Simulation summary

Within RPBE at r²SCAN's lattice, fluorine substituting for oxygen (FO) in cubic In2O3 (charge state +1, C1 symmetry) is found to have a mean distance from F to 2 In neighbours (for the defect's F) of 2.263 Å.